{"compound": "Ba4Mn3Cr(SO4)8", "space_group": "C2", "method": "r2SCAN+U", "remark": "the magnetic order is undecided", "total magnetic moment per atom [μB per atom]": 0.02}
{"compound": "tetragonal AlScP2", "space_group": "#122", "method": "HSE06+D3", "total magnetic moment per atom [μB per atom]": 0.00}